GW (G₀W₀@HSE06) gives In3Ga2As2Sb3 (C2) a calculated Eg^dir of 0.592 eV.

TASK gives Ti3Pt4Bi4 (I-42m) (+1% biaxial strain in the (100) plane) a calculated Eg^dir of 1.169 eV.